Simulation summary

| Compound | Symmetry | System | Theory | Result |
|---|---|---|---|---|
| KPbP | P63mc | neutral Pb vacancy, 24-atom cell, from the pure elements | SevenNet-0 (machine-learned potential) | defect formation energy 1.38 eV |
| Nb4O5 | P42/nmc | C substituting for O (site 2 of 2), 1 in 20 | MACE-MPA-0 (machine-learned potential) | substitutional energy 4.39 eV |